Calculated properties

CoCrP (space group No. 62); r2SCAN (remark: doubtful); formation energy -0.54 eV/atom
Al6OsReU4 (space group No. 164); PBEsol; formation energy -0.11 eV/atom
AsSZr (space group No. 71); r²SCAN+SOC (remark: doubtful: it includes the strain energy of another functional's geometry); formation energy -1.44 eV/atom
MoS4Ta (space group No. 51); HSE06+D3(BJ) (remark: doubtful: it includes the strain energy of another functional's geometry); formation energy -1.15 eV/atom
åkermanite-type CuO7Si2Sr2; MACE-MPA-0 (machine-learned potential); formation energy -2.73 eV/atom
Al2As8BiIn8Sb (space group No. 6); r²SCAN-L; formation energy -0.31 eV/atom
Ag2Br6MnSn (space group No. 148); HSE06; formation energy -0.85 eV/atom
BaRhPtIn2 (space group P4/nmm); SG4 (remark: doubtful: it includes the strain energy of another functional's geometry); formation energy -0.50 eV/atom